{"compound": "wurtzite GaN", "space_group": "P63mc", "system": "Fe on Ga's site next to O on N's site, charge 0, spin 2, about Cs symmetry, nucleus: Ga with 4 N at 1.90 to 1.96 Å, 3.28 Å from the atom with the most spin", "method": "HSE06", "⁶⁹Ga quadrupole coupling constant [MHz]": -15.0, "EFG asymmetry (Vxx − Vyy)/Vzz": 0.23, "atomic spin population (Voronoi partitioning) [electrons]": 0.002, "local s-channel spin population (PAW-sphere projection) [electrons]": -0.001, "d contribution to the site's PAW-sphere spin magnetisation [electrons]": 0.001}